B3LYP-D4/C-PCM with 12 explicit outer waters gives [MoO(NH<sub>3</sub>)(OH)<sub>3</sub>(H<sub>2</sub>O)](aq) (spin-1/2 octahedral complex) an average bond distance between molybdenum and ammine nitrogen of 2.210 Å, a mean distance from molybdenum to its oxo oxygen atoms of 1.687 Å, an average Mo–O(hydroxide) bond length of 1.996 Å, a d<sub>avg</sub>(Mo–OH₂) of 2.370 Å, a number of H-bonds donated by the solute to the outer waters of 6 and a number of hydrogen bonds donated to the solute by outer-shell water molecules of 5.